DFT results

Q: What does r2SCAN give for CsHg [R-3m]?
A: The barrier to sliding is 0.09 meV/Å² and the barrier to sliding, at the harder gap if there are two is 0.09 meV/Å².

Task: estimate the r²SCAN+rVV10 result for YCI [C2/m].
Answer: barrier to sliding 0.98 meV/Å² and barrier to sliding, at the harder gap if there are two 0.98 meV/Å²

Task: estimate the r²SCAN+rVV10 result for ZrTe3 [P21/m].
Answer: barrier to sliding 2.39 meV/Å² and barrier to sliding, at the harder gap if there are two 2.39 meV/Å²

Task: estimate the r²SCAN+rVV10 result for Nb2CSe2 [P3m1].
Answer: barrier to sliding 2.17 meV/Å²